According to r²SCAN, the (010) face of orthorhombic Sc3Ti2Ge3 (scandium titanium germanide) (#63) has a surface energy of 1.20 J/m2.
At the r2SCAN+U level, rhombohedral PbLa2O4 (lead lanthanum oxide) (#166) shows a formation energy of -2.99 eV/atom.
According to the study of doping limits (r2SCAN, against HSE06's band edges), cubic AcB3C3 (#223) has a p-type doping limit above the valence-band top of -0.51 eV and a n-type doping limit below the conduction-band bottom of 0.91 eV.
According to r2SCAN+rVV10, rhombohedral Ca6BeTh6F30 (calcium beryllium thorium fluoride) (#148) has a density of 6.22 g/cm³, an energy above competing phases of 60 meV/atom and a cohesive energy of 5.98 eV/atom.
At the RPBE level, the (100) face of tetragonal intermetallic ThPd5Cd2 (#123) shows a surface energy of 1.02 J/m2.
According to r²SCAN, tetragonal RbNaTa2O6 (rubidium sodium tantalum oxide) (#123) has a calculated band gap of 2.65 eV.
At the r²SCAN level, Fe5NiAl4 (R3m) shows a formation energy of -0.24 eV/atom.
At the r²SCAN level, cubic intermetallic LiNi12In28 (#221) shows a bulk modulus of 87 GPa.
At the r²SCAN level, monoclinic Ba3PtZrSe4S2 (#9) shows a formation energy of -1.85 eV/atom.
According to r2SCAN+rVV10, the (11-1) face of monoclinic MgCo2Ga4Ge (magnesium cobalt gallium germanide) (#3) (without spin polarization) has a surface energy of 1.26 J/m2.
According to r²SCAN, orthorhombic CrMn5N2 (chromium manganese nitride) (#65) has a magnetic moment of 0.88 μB/atom.
At the r2SCAN+rVV10, with faces that a learned potential relaxed and DFT didn't level, orthorhombic CsBiHf2S6 (cesium bismuth hafnium sulfide) (#62) shows a formation energy of a 5 nm particle, from slabs that a learned potential relaxed and DFT didn't of -1.377 eV per atom.